Relaxed structures from a DFT study of interstitial C near the interface of SiO2 on 4H-SiC(1-100)

They can include metastable forms and reference structures, such as a clean host or a free molecule. Learned potentials proposed many of the starting structures, and made any amorphous part.

A periodic cell (C81H4O69Si112, charge +2), relaxed in HSE06:
266
Lattice="12.3112 0 0 0 10.0772 0 -0.1149 0.7693 25.09" pbc="T T T"
Si 7.612 5.041 0.197
Si 4.494 5.276 0.189
C 1.462 7.184 0.209
C 4.593 7.191 0.173
H 3.018 10.04 0.183
Si 1.465 5.292 0.308
C 7.615 7.102 0.318
Si 10.735 5.135 0.379
C 10.708 7.028 0.356
C 6.056 4.575 1.043
Si 3.002 2.791 1.118
C 9.131 4.556 1.145
Si 3.013 7.769 1.137
Si 12.28 2.649 1.164
Si 6.073 2.671 1.162
C 12.283 4.54 1.177
C 3.013 4.684 1.192
Si 5.998 7.813 1.219
Si 12.276 7.767 1.186
C 3.021 9.635 1.204
C 12.214 9.642 1.197
C 6.139 9.66 1.204
C 9.176 9.671 1.21
Si 9.165 2.687 1.252
Si 9.277 7.826 1.268
C 1.509 2.092 2.03
C 4.525 2.11 2.01
Si 1.48 0.201 2.058
Si 4.547 0.217 2.062
Si 7.641 0.201 2.136
Si 10.725 0.203 2.128
C 7.614 2.091 2.084
C 10.724 2.093 2.078
Si 6.084 5.216 2.908
Si 9.158 5.215 2.949
C 3.024 7.145 2.92
C 6.099 7.117 2.921
C 9.173 7.115 2.949
C 12.26 7.107 2.936
Si 12.266 5.206 2.961
Si 3.018 5.256 2.961
Si 1.492 2.713 3.825
Si 4.544 2.715 3.817
C 1.489 4.602 3.844
C 4.56 4.604 3.808
C 7.622 4.602 3.81
C 10.707 4.6 3.818
Si 1.487 7.755 3.839
Si 4.548 7.762 3.836
C 1.476 9.642 3.827
C 4.566 9.648 3.824
Si 7.631 2.711 3.856
Si 10.723 2.712 3.854
Si 10.739 7.745 3.858
Si 7.633 7.751 3.853
C 7.647 9.631 3.868
C 10.717 9.63 3.865
Si 3.018 0.193 4.723
Si 6.096 0.196 4.735
Si 12.264 0.194 4.743
C 3.019 2.087 4.702
C 6.088 2.087 4.694
C 9.181 2.087 4.721
C 12.261 2.089 4.71
Si 9.187 0.191 4.759
Si 1.484 5.232 5.628
Si 4.564 5.231 5.601
Si 7.638 5.231 5.609
Si 10.718 5.23 5.612
C 1.488 7.126 5.608
C 4.568 7.127 5.593
C 7.649 7.122 5.601
C 10.723 7.121 5.609
Si 3.019 2.71 6.483
Si 6.102 2.709 6.474
Si 9.19 2.711 6.507
Si 12.256 2.713 6.494
C 3.03 4.6 6.495
C 6.098 4.597 6.466
C 9.185 4.6 6.482
C 12.248 4.602 6.496
Si 3.03 7.748 6.504
Si 12.261 7.749 6.515
Si 6.11 7.751 6.492
Si 9.189 7.751 6.508
C 3.023 9.636 6.487
C 6.11 9.637 6.489
C 9.195 9.637 6.511
C 12.26 9.636 6.502
C 4.566 2.082 7.325
C 1.474 2.085 7.356
C 7.644 2.084 7.351
C 10.731 2.093 7.396
Si 1.485 10.269 7.39
Si 4.566 10.265 7.368
Si 7.652 10.269 7.385
Si 10.734 10.273 7.411
Si 6.104 5.229 8.243
C 6.128 7.12 8.247
Si 3.035 5.227 8.291
Si 9.193 5.233 8.272
Si 12.244 5.231 8.289
C 3.042 7.121 8.274
C 9.196 7.125 8.269
C 12.256 7.123 8.286
Si 1.468 2.702 9.132
Si 4.575 2.708 9.084
Si 7.648 2.712 9.126
C 1.472 4.592 9.145
C 7.64 4.599 9.09
C 4.58 9.619 9.123
C 7.667 9.637 9.145
Si 10.737 2.718 9.193
C 4.591 4.597 9.163
C 10.712 4.609 9.207
Si 1.496 7.748 9.16
Si 4.605 7.736 9.151
Si 7.66 7.753 9.158
Si 10.716 7.754 9.191
C 1.483 9.634 9.157
C 10.743 9.642 9.179
C 3.034 2.049 9.904
C 6.094 2.072 9.948
C 9.181 2.082 10.014
Si 3.044 10.23 10.013
Si 6.114 10.267 9.996
C -0.03 2.103 10.107
Si -0.037 10.277 10.095
Si 9.203 10.278 10.053
Si 7.637 5.238 10.841
Si 1.469 5.24 10.916
C 1.506 7.13 10.927
C 4.655 7.115 10.927
C 7.67 7.137 10.932
Si 4.637 5.222 10.981
Si 10.706 5.261 11.018
C 10.701 7.155 10.989
Si 3.022 2.702 11.604
Si 6.058 2.677 11.704
C 3.022 4.59 11.732
Si 9.199 2.687 11.788
C 6.198 4.55 11.844
C 9.111 4.565 11.77
Si 3.099 7.699 11.772
Si -0.039 7.771 11.804
Si 6.165 7.807 11.83
C 3.064 9.57 11.788
C 6.129 9.68 11.756
C 9.213 9.7 11.839
Si -0.023 2.758 11.929
C -0.056 4.655 11.92
Si 9.165 7.824 11.871
C -0.027 9.633 11.887
C 4.504 2.093 12.568
C 7.593 2.122 12.626
Si 4.582 10.282 12.643
C 1.607 2.054 12.654
C 10.724 2.093 12.71
Si 1.566 10.226 12.694
Si 7.638 10.333 12.67
Si 10.756 10.3 12.797
O 8.691 4.943 13.121
O 3.27 6.924 13.22
O 12.238 7.116 13.301
Si 2.98 5.334 13.44
Si 7.154 4.445 13.502
O 6.379 7.503 13.454
O 8.967 7.566 13.497
Si 0.078 5.522 13.601
H 10.651 2.486 13.733
O 2.123 2.531 13.929
O 7.305 2.836 13.86
H 4.623 9.833 14.047
Si 3.764 2.78 14.104
O 1.554 5.247 14.179
O 1.75 9.72 14.223
O 7.602 9.721 14.183
O 4.001 4.404 14.303
Si 7.653 8.095 14.324
O 10.834 9.854 14.376
O 6.658 5.126 14.84
O 11.377 5.13 14.791
O 4.231 2.074 15.452
Si 1.789 9 15.666
O 2.81 7.733 15.757
O 7.67 7.809 15.919
Si 11.207 9.411 15.892
O 0.262 8.538 15.96
O 11.101 3.07 16.338
Si 11.374 4.667 16.332
Si 6.137 5.155 16.359
O 5.117 6.41 16.435
O 9.991 8.636 16.59
Si 4.037 7.53 16.804
O 2.317 10.086 16.761
O 11.5 0.592 16.856
Si 4.239 2.832 16.879
O 5.52 3.782 16.94
O 2.989 3.842 17.033
O 4.673 9.031 17.049
O 0.482 4.91 17.11
O 10.165 5.375 17.115
O 7.457 5.246 17.242
Si 8.546 8.306 17.217
Si 11.736 2.05 17.412
O 0.975 2.408 17.691
Si 3.649 10.154 17.689
Si 1.579 3.911 17.784
O 4.226 1.574 17.901
Si 8.826 5.494 17.996
O 7.841 9.58 17.993
O 3.37 7.111 18.232
O 8.722 7.103 18.329
O 11.048 2.294 18.859
O 8.881 4.358 19.178
O 3.312 9.602 19.185
O 1.898 4.328 19.316
Si 3.536 8.039 19.538
O 9.765 9.816 19.545
Si 8.166 10.167 19.485
O 7.98 1.731 19.771
O 12.169 8.323 19.995
O 5.042 7.829 20.082
Si 8.618 3.192 20.289
Si 11.363 2.261 20.441
Si 11.053 9.431 20.428
O 2.421 7.595 20.6
O 7.252 9.281 20.563
Si 1.288 4.411 20.797
O 11.761 0.738 20.853
O 0.527 5.848 20.939
Si 0.865 7.429 20.939
O 0.215 3.224 20.98
O 9.966 2.763 21.086
Si 6.261 8.073 21.076
O 7.061 6.661 21.278
O 7.814 4.081 21.453
O 10.306 8.726 21.67
O 2.474 4.197 21.92
Si 7.9 5.554 22.097
O 9.434 6.223 22.197
O 0.641 7.969 22.457
O 5.573 8.321 22.551
Si 9.896 7.661 22.697
O 8.234 8.352 23.115
O 2.954 8.961 23.131
Si 2.737 4.528 23.474
Si 1.404 8.802 23.606
Si 4.492 8.91 23.602
O 7.47 5.534 23.689
O 0.75 10.305 23.687
O 4.984 10.469 23.745
O 4.083 5.446 23.764
O 7.64 0.808 23.935
O 10.468 0.841 23.907
O 1.445 5.432 23.898
O 10.625 8.089 24.042
H 10.652 5.506 24.051
C 7.8 8.183 24.202
Si 11.971 1.039 24.57
Si 6.15 1.103 24.593
Si 9.068 1.217 24.632
O 2.85 3.287 24.558
O 5.973 2.71 24.766
O 12.18 2.655 24.772
O 9.041 2.832 24.827

A periodic cell (C81H4O69Si112, charge +1, net moment 1 μB), relaxed in HSE06:
266
Lattice="12.3112 0 0 0 10.0772 0 -0.1149 0.7693 25.09" pbc="T T T"
Si 7.632 5.139 0.209
Si 4.512 5.281 0.193
C 1.466 7.185 0.22
C 4.601 7.192 0.172
H 3.026 10.037 0.185
Si 1.47 5.294 0.313
C 7.645 7.103 0.326
Si 10.738 5.138 0.381
C 10.712 7.029 0.362
Si 3.012 2.791 1.124
C 6.073 4.584 1.05
Si 3.03 7.767 1.132
Si 12.284 2.649 1.169
Si 6.085 2.686 1.157
C 12.291 4.539 1.181
C 9.14 4.555 1.155
C 3.021 4.683 1.193
Si 6.067 7.78 1.193
Si 9.223 7.782 1.225
Si 12.269 7.763 1.185
C 3.029 9.634 1.207
C 12.219 9.64 1.202
C 6.145 9.654 1.203
C 9.181 9.661 1.205
Si 9.172 2.699 1.254
C 1.517 2.091 2.034
C 4.535 2.111 2.012
Si 1.486 0.198 2.055
Si 4.565 0.213 2.052
Si 7.648 0.196 2.123
Si 10.719 0.194 2.121
C 7.621 2.09 2.083
C 10.73 2.088 2.083
Si 6.091 5.219 2.904
Si 9.165 5.219 2.945
C 3.03 7.144 2.922
C 6.099 7.117 2.932
C 12.264 7.106 2.94
Si 12.271 5.205 2.96
Si 3.026 5.256 2.959
C 9.181 7.117 2.951
Si 1.498 2.711 3.823
Si 4.552 2.714 3.811
Si 7.637 2.711 3.849
Si 10.728 2.709 3.85
C 1.496 4.601 3.847
C 4.566 4.602 3.812
C 7.628 4.6 3.813
C 10.714 4.598 3.823
Si 7.639 7.745 3.844
Si 10.734 7.74 3.849
Si 1.492 7.753 3.833
Si 4.56 7.759 3.829
C 1.482 9.64 3.829
C 4.572 9.648 3.824
C 7.652 9.63 3.866
C 10.722 9.627 3.865
Si 3.025 0.191 4.716
Si 6.103 0.193 4.726
Si 12.267 0.191 4.736
C 3.025 2.085 4.704
C 6.095 2.086 4.695
C 9.186 2.085 4.723
C 12.267 2.087 4.713
Si 9.19 0.188 4.752
Si 1.489 5.231 5.625
Si 4.569 5.231 5.597
Si 7.643 5.231 5.603
Si 10.723 5.23 5.607
C 1.493 7.125 5.61
C 4.57 7.127 5.596
C 7.654 7.121 5.604
C 10.729 7.12 5.611
Si 3.025 2.709 6.479
Si 6.107 2.708 6.467
Si 9.195 2.71 6.501
Si 12.261 2.712 6.49
C 3.035 4.599 6.497
C 6.103 4.596 6.467
C 9.19 4.599 6.484
C 12.253 4.601 6.499
Si 3.035 7.746 6.5
Si 6.114 7.75 6.487
Si 9.194 7.749 6.503
Si 12.264 7.747 6.509
C 3.027 9.635 6.487
C 6.115 9.636 6.488
C 9.199 9.636 6.511
C 12.265 9.635 6.502
C 4.571 2.081 7.325
C 1.479 2.083 7.357
C 7.649 2.083 7.351
C 10.736 2.092 7.396
Si 1.489 10.267 7.384
Si 4.571 10.264 7.362
Si 7.657 10.268 7.379
Si 10.738 10.271 7.405
Si 6.108 5.228 8.239
C 6.131 7.119 8.248
Si 3.039 5.226 8.287
Si 9.197 5.232 8.268
Si 12.248 5.23 8.286
C 3.045 7.12 8.276
C 9.2 7.125 8.27
C 12.26 7.122 8.287
Si 1.472 2.701 9.128
Si 4.58 2.708 9.08
Si 7.652 2.711 9.121
C 1.475 4.591 9.147
C 7.644 4.598 9.092
Si 4.609 7.735 9.147
C 4.583 9.618 9.122
C 7.67 9.636 9.145
Si 10.741 2.717 9.188
C 4.595 4.596 9.164
C 10.716 4.609 9.209
Si 1.499 7.747 9.157
Si 7.664 7.752 9.155
Si 10.72 7.753 9.188
C 1.487 9.633 9.157
C 10.746 9.642 9.178
C 3.038 2.048 9.904
C 6.098 2.072 9.949
C 9.184 2.082 10.014
Si 3.048 10.23 10.009
Si 6.118 10.266 9.992
Si 9.207 10.277 10.049
C -0.026 2.102 10.107
Si -0.034 10.276 10.09
Si 7.641 5.237 10.839
Si 1.472 5.239 10.914
C 1.508 7.129 10.928
C 4.658 7.115 10.927
C 7.673 7.136 10.933
Si 4.64 5.222 10.977
Si 10.709 5.26 11.016
C 10.704 7.154 10.99
Si 3.025 2.701 11.6
Si 6.061 2.677 11.701
C 3.025 4.589 11.732
Si 9.202 2.687 11.786
C 6.201 4.55 11.844
C 9.113 4.565 11.771
Si 3.102 7.698 11.769
Si -0.037 7.769 11.804
Si 6.169 7.807 11.829
C 3.067 9.57 11.787
C 6.132 9.68 11.755
C 9.216 9.7 11.837
Si -0.02 2.757 11.925
C -0.054 4.654 11.922
Si 9.168 7.823 11.869
C -0.024 9.632 11.885
C 1.609 2.055 12.65
C 4.507 2.093 12.568
C 7.596 2.122 12.624
Si 4.585 10.282 12.64
C 10.727 2.093 12.708
Si 1.568 10.227 12.689
Si 7.641 10.333 12.667
Si 10.758 10.299 12.794
O 8.693 4.942 13.123
O 3.274 6.923 13.218
O 12.238 7.113 13.302
Si 2.982 5.333 13.437
Si 7.155 4.444 13.501
O 6.382 7.505 13.455
O 8.969 7.567 13.497
Si 0.079 5.519 13.603
H 10.655 2.484 13.732
O 2.124 2.531 13.927
O 7.308 2.835 13.861
H 4.626 9.834 14.045
Si 3.765 2.78 14.102
O 1.558 5.248 14.179
O 1.748 9.727 14.22
O 7.605 9.724 14.181
O 4.002 4.404 14.303
Si 7.656 8.097 14.325
O 10.835 9.852 14.374
O 6.655 5.123 14.839
O 11.384 5.126 14.799
O 4.228 2.075 15.453
O 2.813 7.738 15.736
Si 1.79 9.003 15.66
O 7.671 7.813 15.919
Si 11.208 9.41 15.89
O 0.264 8.537 15.954
Si 11.373 4.665 16.343
O 11.098 3.069 16.352
Si 6.136 5.155 16.361
O 5.111 6.406 16.435
O 9.993 8.632 16.585
O 11.503 0.593 16.848
Si 4.028 7.528 16.798
O 2.318 10.084 16.759
Si 4.237 2.829 16.882
O 5.518 3.78 16.938
O 2.988 3.839 17.043
O 4.67 9.026 17.043
O 0.483 4.907 17.12
O 10.163 5.376 17.119
O 7.457 5.247 17.238
Si 8.547 8.311 17.22
Si 11.735 2.045 17.424
O 0.976 2.404 17.691
Si 3.648 10.146 17.692
Si 1.578 3.907 17.798
O 4.227 1.568 17.899
Si 8.822 5.494 18.005
O 7.851 9.593 17.983
O 3.33 7.112 18.208
O 8.718 7.105 18.326
O 11.053 2.278 18.87
O 8.874 4.353 19.177
O 3.309 9.592 19.182
O 1.897 4.318 19.328
Si 3.524 8.022 19.528
Si 8.157 10.166 19.492
O 9.753 9.808 19.561
O 7.975 1.735 19.78
O 5.046 7.791 20.011
O 12.142 8.314 20.025
Si 8.607 3.201 20.309
Si 11.356 2.249 20.458
O 7.216 9.275 20.53
Si 11.02 9.413 20.478
O 2.406 7.587 20.588
Si 1.287 4.403 20.814
O 11.738 0.727 20.877
O 0.528 5.838 20.948
O 0.218 3.209 20.983
Si 0.852 7.424 20.959
Si 6.237 8.053 21.047
O 9.963 2.77 21.089
O 7.032 6.645 21.268
O 7.808 4.093 21.461
O 10.265 8.725 21.706
O 2.475 4.189 21.93
Si 7.886 5.569 22.126
O 9.404 6.246 22.215
O 0.657 7.967 22.47
O 5.476 8.312 22.468
Si 9.757 7.713 22.763
O 8.19 8.354 23.126
O 2.95 8.985 23.15
Si 2.745 4.527 23.486
Si 1.405 8.805 23.622
Si 4.495 8.912 23.603
O 7.448 5.54 23.707
O 0.75 10.308 23.692
O 5.002 10.468 23.731
O 4.093 5.437 23.77
O 7.653 0.862 23.92
O 10.476 0.852 23.907
O 1.454 5.432 23.903
O 10.629 8.086 24.048
H 10.656 5.494 24.059
C 7.487 8.4 24.138
Si 11.972 1.039 24.576
Si 6.16 1.1 24.595
Si 9.077 1.225 24.639
O 2.853 3.282 24.565
O 5.965 2.709 24.769
O 12.192 2.655 24.779
O 9.067 2.84 24.834

A periodic cell (C81H4O69Si112), relaxed in HSE06:
266
Lattice="12.3112 0 0 0 10.0772 0 -0.1149 0.7693 25.09" pbc="T T T"
C 10.659 7.006 0.116
Si 4.5 5.293 0.206
C 1.455 7.167 0.243
C 4.572 7.192 0.16
H 3.019 10.018 0.184
Si 10.721 5.117 0.321
Si 7.599 5.186 0.263
Si 1.462 5.283 0.317
C 7.637 7.104 0.363
Si 2.998 2.783 1.137
C 6.047 4.591 1.092
Si 12.2 7.734 1.075
Si 3.023 7.762 1.122
Si 6.059 2.707 1.176
Si 12.262 2.655 1.162
C 12.269 4.55 1.178
C 9.133 4.572 1.161
C 3.007 4.674 1.204
Si 9.212 7.748 1.155
Si 6.05 7.773 1.171
C 3.005 9.632 1.212
C 12.179 9.621 1.188
C 6.116 9.664 1.178
C 9.16 9.652 1.188
Si 9.158 2.719 1.257
Si 1.454 0.185 2.041
Si 4.546 0.211 2.045
C 1.49 2.085 2.034
C 4.515 2.109 2.033
Si 7.626 0.19 2.1
Si 10.688 0.19 2.106
C 7.607 2.092 2.081
C 10.715 2.088 2.086
Si 6.071 5.228 2.914
Si 9.161 5.229 2.938
Si 12.248 5.21 2.945
C 3.017 7.143 2.924
C 6.081 7.126 2.933
C 9.184 7.125 2.925
C 12.224 7.109 2.883
Si 3.011 5.257 2.961
Si 1.477 2.711 3.818
Si 4.534 2.715 3.817
Si 7.624 2.713 3.842
Si 10.715 2.71 3.846
C 1.475 4.603 3.845
C 4.548 4.604 3.826
C 7.619 4.606 3.815
C 10.702 4.597 3.826
Si 1.463 7.75 3.797
Si 7.634 7.747 3.818
Si 10.717 7.74 3.826
Si 4.545 7.76 3.825
C 1.459 9.638 3.822
C 4.555 9.648 3.825
C 7.635 9.632 3.856
C 10.703 9.628 3.859
Si 3.006 0.189 4.706
Si 6.09 0.193 4.718
Si 9.173 0.189 4.74
Si 12.247 0.189 4.727
C 3.005 2.085 4.707
C 6.082 2.087 4.699
C 9.172 2.086 4.724
C 12.251 2.086 4.717
Si 1.474 5.231 5.617
Si 4.556 5.233 5.598
Si 7.635 5.233 5.596
Si 10.713 5.231 5.602
C 1.472 7.126 5.593
C 4.559 7.128 5.6
C 7.647 7.124 5.593
C 10.719 7.121 5.603
Si 3.009 2.709 6.476
Si 6.097 2.709 6.464
Si 9.184 2.71 6.497
Si 12.248 2.711 6.488
C 3.02 4.6 6.501
C 6.094 4.598 6.47
C 9.181 4.6 6.487
C 12.241 4.6 6.501
Si 3.019 7.746 6.489
Si 9.184 7.749 6.494
Si 12.251 7.746 6.5
Si 6.108 7.75 6.479
C 3.013 9.635 6.484
C 6.104 9.637 6.487
C 9.187 9.637 6.508
C 12.251 9.634 6.5
C 4.559 2.082 7.325
C 1.466 2.083 7.361
C 7.638 2.084 7.354
C 10.725 2.092 7.399
Si 1.476 10.266 7.38
Si 4.56 10.263 7.356
Si 7.646 10.267 7.376
Si 10.726 10.27 7.401
Si 6.102 5.229 8.236
C 6.128 7.12 8.248
Si 3.029 5.226 8.286
Si 9.19 5.232 8.265
Si 12.24 5.229 8.283
C 3.035 7.121 8.275
C 9.192 7.125 8.271
C 12.251 7.122 8.287
Si 1.464 2.7 9.128
Si 4.572 2.708 9.077
Si 7.645 2.711 9.12
C 1.467 4.59 9.15
C 7.637 4.599 9.095
Si 4.605 7.735 9.144
C 4.576 9.619 9.121
C 7.663 9.636 9.147
Si 10.733 2.716 9.187
C 4.589 4.598 9.165
C 10.71 4.608 9.211
Si 1.49 7.746 9.155
Si 7.657 7.751 9.159
Si 10.712 7.751 9.189
C 1.479 9.632 9.157
C 10.739 9.64 9.18
C 3.031 2.047 9.904
C 6.091 2.072 9.949
C 9.178 2.08 10.015
Si 3.04 10.229 10.006
Si 6.111 10.265 9.992
Si 9.201 10.275 10.049
C -0.034 2.099 10.111
Si -0.04 10.272 10.091
Si 7.638 5.237 10.84
Si 1.467 5.236 10.915
C 1.502 7.127 10.93
C 4.661 7.118 10.931
C 7.67 7.136 10.947
Si 4.638 5.224 10.975
Si 10.707 5.259 11.016
C 10.697 7.153 10.998
Si 3.023 2.702 11.598
Si 6.057 2.68 11.698
C 3.023 4.588 11.729
Si 9.201 2.685 11.784
C 6.199 4.552 11.849
C 9.114 4.563 11.769
Si 3.099 7.697 11.764
Si -0.042 7.763 11.812
C 3.062 9.569 11.787
C 6.129 9.681 11.759
C 9.213 9.698 11.841
Si -0.024 2.754 11.927
C 12.254 4.649 11.926
Si 6.171 7.809 11.853
Si 9.163 7.822 11.887
C -0.025 9.628 11.892
C 4.505 2.094 12.565
C 7.594 2.125 12.619
Si 4.581 10.283 12.639
C 1.609 2.059 12.65
C 10.724 2.087 12.715
Si 1.567 10.232 12.693
Si 7.639 10.339 12.665
Si 10.756 10.291 12.801
O 8.698 4.948 13.12
O 3.278 6.917 13.207
O 12.225 7.098 13.31
Si 2.986 5.33 13.432
Si 7.162 4.446 13.502
O 6.396 7.535 13.491
O 8.968 7.585 13.524
Si 0.08 5.504 13.613
H 10.65 2.483 13.737
O 2.127 2.535 13.928
O 7.314 2.836 13.857
H 4.62 9.837 14.044
Si 3.77 2.78 14.101
O 1.564 5.249 14.179
O 1.756 9.771 14.235
O 7.609 9.758 14.189
O 4.009 4.403 14.297
Si 7.671 8.137 14.371
O 10.836 9.818 14.373
O 11.407 5.078 14.818
O 6.687 5.118 14.851
O 4.253 2.069 15.441
O 2.867 7.76 15.659
Si 1.827 9.01 15.658
O 0.307 8.515 15.937
Si 11.256 9.396 15.887
O 7.718 7.918 15.983
Si 11.393 4.664 16.381
Si 6.162 5.148 16.373
O 5.136 6.397 16.411
O 11.082 3.078 16.462
O 10.068 8.634 16.642
Si 4.053 7.525 16.75
O 11.594 0.608 16.779
O 2.354 10.053 16.795
Si 4.261 2.807 16.881
O 5.534 3.773 16.942
O 2.993 3.795 17.022
O 4.717 9.012 17.001
O 0.513 4.908 17.136
O 10.186 5.417 17.121
O 7.481 5.259 17.251
Si 8.623 8.357 17.306
Si 11.747 2.014 17.479
Si 3.707 10.107 17.708
O 0.969 2.423 17.777
Si 1.609 3.911 17.822
O 4.266 1.542 17.892
Si 8.848 5.503 18.022
O 3.279 7.109 18.111
O 8.083 9.656 18.159
O 8.745 7.108 18.364
O 11.041 2.069 18.927
O 8.924 4.34 19.166
O 3.435 9.524 19.196
O 1.992 4.348 19.328
Si 3.585 7.923 19.482
Si 8.16 10.175 19.732
O 5.147 7.559 19.775
O 8.06 1.774 19.96
O 12.094 8.273 20.234
O 9.62 9.609 20.201
Si 8.694 3.286 20.404
Si 11.404 2.195 20.504
O 2.421 7.511 20.503
O 6.991 9.371 20.557
Si 1.355 4.369 20.811
O 0.328 3.135 20.896
Si 11.047 9.342 20.908
O 11.749 0.714 21.044
O 0.553 5.773 20.965
Si 0.904 7.355 21.016
Si 6.081 8.07 21.01
O 10.078 2.867 21.134
O 7.992 4.306 21.513
O 7.057 6.831 21.461
O 2.516 4.157 21.947
O 4.844 8.368 22.03
Si 7.971 5.758 22.271
O 10.794 8.721 22.37
O 9.438 6.478 22.588
O 0.869 7.812 22.557
O 2.933 9.185 23.33
Si 9.979 7.823 23.377
Si 2.757 4.502 23.509
O 6.475 8.716 23.525
O 8.579 8.704 23.463
Si 4.541 8.958 23.535
Si 1.436 8.81 23.674
O 0.644 10.249 23.681
O 4.943 10.569 23.686
O 4.093 5.418 23.794
O 7.377 5.548 23.777
O 10.433 0.877 23.91
O 7.602 1.008 23.913
O 1.448 5.383 23.922
H 10.692 5.248 24.087
C 7.498 8.418 24.115
Si 11.928 1.037 24.573
Si 6.102 1.163 24.568
Si 9.032 1.256 24.635
O 2.852 3.256 24.585
O 12.181 2.649 24.777
O 5.898 2.767 24.785
O 9.08 2.872 24.843
